Computed values

Calculations on the homogeneous gas-phase protolytic reaction between WOF4 and HBr producing WOBrF3 and HF with transition-state theory with Eckart tunneling on ωB97M-V//ωB97X-D3(BJ) (remark: this method missed its lab check on rates) yield a log₁₀ reaction probability per collision (100 °C, high-pressure limit) of -10.7, a log₁₀ reaction probability per collision (200 °C, high-pressure limit) of -9.3, a log₁₀ reaction probability per collision (300 °C, high-pressure limit) of -8.3 and a log₁₀ reaction probability per collision (400 °C, high-pressure limit) of -7.6.

With transition-state theory with Eckart tunneling on ωB97M-V//ωB97X-D3(BJ), we obtain for the gas-phase protolysis GeCl3F + HF → GeCl2F2 + HCl (remark: this method missed its lab check on rates) a log₁₀ reaction probability per collision (100 °C, high-pressure limit) of -17.9, a log₁₀ reaction probability per collision (200 °C, high-pressure limit) of -15.0, a log₁₀ reaction probability per collision (300 °C, high-pressure limit) of -13.1 and a log₁₀ reaction probability per collision (400 °C, high-pressure limit) of -11.8.

Calculations on the gas-phase ligand exchange Ru(CH3)Cp(CO)2 + Al(CH3)3 → Ru(CH3)2(CO)2 + Al(CH3)2Cp with transition-state theory with Eckart tunneling on ωB97M-V//ωB97X-D3(BJ) (remark: not checked against measurements; in ωB97M-V at 300 °C it's limited by the products' separation, so only an upper bound) yield a log₁₀ reaction probability per collision (100 °C, high-pressure limit) of -27.9, a log₁₀ reaction probability per collision (200 °C, high-pressure limit) of -21.6, a log₁₀ reaction probability per collision (300 °C, high-pressure limit) of -17.6 and a log₁₀ reaction probability per collision (400 °C, high-pressure limit) of -15.0.

Calculations on the homogeneous gas-phase protolytic reaction between Si(OCH3)4 and HBr producing SiBr(OCH3)3 and CH3OH with transition-state theory with Eckart tunneling on ωB97M-V//ωB97X-D3(BJ) (remark: this method missed its lab check on rates) yield a log₁₀ reaction probability per collision (100 °C, high-pressure limit) of -14.7, a log₁₀ reaction probability per collision (200 °C, high-pressure limit) of -12.5, a log₁₀ reaction probability per collision (300 °C, high-pressure limit) of -11.0 and a log₁₀ reaction probability per collision (400 °C, high-pressure limit) of -10.0.

Calculations on the gas-phase oxidative addition Mo(EtCp)2 + H2 → MoH2(EtCp)2 with transition-state theory with Eckart tunneling on ωB97M-V//ωB97X-D3(BJ) (remark: this method missed its lab check on rates; needs a change of spin, so may be far slower; may be far slower at low pressure; a path in another spin may be far faster) yield a log10 of the per-collision reaction probability at 100 °C for the triplet pathway in the high-pressure limit of -13.5, a log10 of the per-collision reaction probability at 200 °C for the triplet pathway in the high-pressure limit of -11.2, a log10 of the per-collision reaction probability at 300 °C for the triplet pathway in the high-pressure limit of -9.7 and a log10 of the per-collision reaction probability at 400 °C for the triplet pathway in the high-pressure limit of -8.6.

With transition-state theory with Eckart tunneling on ωB97M-V//ωB97X-D3(BJ), we obtain for MoO2F2(g) + (CH3)2NNH2(g) → MoO2(CH3N(CH3)NH)F(g) + HF(g) (remark: this method missed its lab check on rates) a log₁₀ reaction probability per collision (100 °C, high-pressure limit) of -6.6, a log₁₀ reaction probability per collision (200 °C, high-pressure limit) of -6.5, a log₁₀ reaction probability per collision (300 °C, high-pressure limit) of -6.4 and a log₁₀ reaction probability per collision (400 °C, high-pressure limit) of -6.3.

With transition-state theory with Eckart tunneling on ωB97M-V//ωB97X-D3(BJ), we obtain for the gas-phase protolysis MoCl2I2 + HI → MoClI3 + HCl (remark: this method missed its lab check on rates; part of the path wasn't followed, so the barrier may be higher) a log₁₀ reaction probability per collision (100 °C, high-pressure limit) of -10.8, a log₁₀ reaction probability per collision (200 °C, high-pressure limit) of -9.4, a log₁₀ reaction probability per collision (300 °C, high-pressure limit) of -8.4 and a log₁₀ reaction probability per collision (400 °C, high-pressure limit) of -7.7.

With transition-state theory with Eckart tunneling on ωB97M-V//ωB97X-D3(BJ), we obtain for gas-phase silyl group transfer between Ti(CH3)Cl3 and SiHCl3 producing Ti(SiCl3)Cl3 and CH4 (remark: not checked against measurements) a log₁₀ reaction probability per collision (100 °C, high-pressure limit) of -23.6, a log₁₀ reaction probability per collision (200 °C, high-pressure limit) of -19.9, a log₁₀ reaction probability per collision (300 °C, high-pressure limit) of -17.6 and a log₁₀ reaction probability per collision (400 °C, high-pressure limit) of -15.9.

With transition-state theory with Eckart tunneling on ωB97M-V//ωB97X-D3(BJ), we obtain for the gas-phase ligand exchange Rh(acac)(cod) + SiH(CH3)3 → RhH(cod) + Si(CH3)3(OC(CH3)(CHC(CH3)(O))) (acac: acetylacetonate, cod: 1,5-cyclooctadiene) (remark: not checked against measurements) a log₁₀ reaction probability per collision (100 °C, high-pressure limit) of -18.9, a log₁₀ reaction probability per collision (200 °C, high-pressure limit) of -16.3, a log₁₀ reaction probability per collision (300 °C, high-pressure limit) of -14.6 and a log₁₀ reaction probability per collision (400 °C, high-pressure limit) of -13.3.

With transition-state theory with Eckart tunneling on ωB97M-V//ωB97X-D3(BJ) (ωB97X-V for some structures), we obtain for the homogeneous gas-phase protolytic reaction between MoH2(O)Cl2 and H2 producing MoH3(O)Cl and HCl (remark: this method missed its lab check on rates) a log₁₀ reaction probability per collision (100 °C, high-pressure limit) of -22.4, a log₁₀ reaction probability per collision (200 °C, high-pressure limit) of -18.5, a log₁₀ reaction probability per collision (300 °C, high-pressure limit) of -15.9 and a log₁₀ reaction probability per collision (400 °C, high-pressure limit) of -14.1.

Calculations on the gas-phase abstraction Ru(cod)(CO)3 + NH2 → Ru(cyclo[CH2CH2CHCHCH2CHCHCH])(CO)3 + NH3 (cod: 1,5-cyclooctadiene) with transition-state theory with Eckart tunneling on ωB97M-V//ωB97X-D3(BJ) (remark: not checked against measurements) yield a log₁₀ reaction probability per collision (100 °C, high-pressure limit) of -5.9, a log₁₀ reaction probability per collision (200 °C, high-pressure limit) of -5.6, a log₁₀ reaction probability per collision (300 °C, high-pressure limit) of -5.4 and a log₁₀ reaction probability per collision (400 °C, high-pressure limit) of -5.2.

Calculations on the gas-phase abstraction Cu(P(CH3)3)(acac) + NH2 → Cu(P(CH2)(CH3)2)(acac) + NH3 (acac: acetylacetonate) with transition-state theory with Eckart tunneling on ωB97M-V//ωB97X-D3(BJ) (remark: not checked against measurements; overstated, as the saddle lies below the reactants) yield a log₁₀ reaction probability per collision (100 °C, high-pressure limit) of -3.5, a log₁₀ reaction probability per collision (200 °C, high-pressure limit) of -3.9, a log₁₀ reaction probability per collision (300 °C, high-pressure limit) of -4.2 and a log₁₀ reaction probability per collision (400 °C, high-pressure limit) of -4.3.